First-principles data

With RPBE on rescaled r2SCAN geometries, we obtain for the substitutional-interstitial Cl-O pair (Cl on the Mo site) in molybdenum (Mo) (Im-3m) (4.08 Å pair in a 108-site cell, 1 host atom common to both first shells, O–Mo coordination number 5) (remark: not checked against measurements; the interaction reaches far, so further shells and periodic images may matter) a binding energy (positive for attraction) of 0.254 eV.
Calculations on the interstitial-interstitial C–O complex in ruthenium (Ru) (P6_3/mmc) (96-site cell, pair separation 4.14 Å, no common host neighbours, C with 6 and O with 4 Ru neighbours) with RPBE on rescaled r2SCAN geometries (remark: not checked against measurements; may not be converged with the cell's size) yield a binding energy (positive for attraction) of 0.025 eV.